Cd3 Na2 O4 [C2/m]
functional: r²SCAN
Cd 4d electron count per atom (filled states): 9.9
mean energy of the filled cadmium 4d states measured from the valence band edge: -6.97 eV
O 2p electron count per atom (filled states): 5.3
mean energy of the filled oxygen 2p states measured from the valence band edge: -1.93 eV

In1 Ni1 Rh1 Ti1 [I-4m2]
functional: r²SCAN
Ti 3d electron count per atom (filled states): 2.8
mean energy of the filled titanium 3d states measured from the Fermi level: -2.34 eV
Ni 3d electron count per atom (filled states): 8.9
mean energy of the filled nickel 3d states measured from the Fermi level: -2.15 eV
Rh 4d electron count per atom (filled states): 8.4
mean energy of the filled rhodium 4d states measured from the Fermi level: -3.03 eV

BaLa2ScO5 [Immm]
functional: r²SCAN
Sc 3d electron count per atom (filled states): 1.2
mean energy of the filled scandium 3d states measured from the Fermi level: -5.65 eV
O 2p electron count per atom (filled states): 4.9
mean energy of the filled oxygen 2p states measured from the Fermi level: -5.04 eV

Co2 Cr1 Os1 [Cmcm]
functional: r²SCAN
Cr 3d electron count per atom (filled states): 5.0
mean energy of the filled chromium 3d states measured from the Fermi level: -2.51 eV
Co 3d electron count per atom (filled states): 7.8
mean energy of the filled cobalt 3d states measured from the Fermi level: -2.45 eV
Os 5d electron count per atom (filled states): 7.0
mean energy of the filled osmium 5d states measured from the Fermi level: -3.42 eV

Ba6 Br2 I1 Sb3 [C2/m]
functional: r2SCAN+rVV10
I 5p electron count per atom (filled states): 5.7
mean energy of the filled iodine 5p states measured from the valence band edge: -3.86 eV
Br 4p electron count per atom (filled states): 5.8
mean energy of the filled bromine 4p states measured from the valence band edge: -4.24 eV

As2 Ba1 Cu2 Mn1 O2 Sr1 [I4mm]
functional: r²SCAN
As 4s electron count per atom (filled states): 1.7
mean energy of the filled arsenic 4s states measured from the Fermi level: -11.00 eV
As 4p electron count per atom (filled states): 4.4
mean energy of the filled arsenic 4p states measured from the Fermi level: -2.88 eV
O 2p electron count per atom (filled states): 5.2
mean energy of the filled oxygen 2p states measured from the Fermi level: -4.08 eV

Ge6 Ti5 Zr5 [Amm2]
functional: r²SCAN
Ge 4p electron count per atom (filled states): 3.1
mean energy of the filled germanium 4p states measured from the Fermi level: -3.00 eV

Au5 La1 Pd6 [Immm]
functional: r²SCAN
Au 5d electron count per atom (filled states): 9.7
mean energy of the filled gold 5d states measured from the Fermi level: -4.01 eV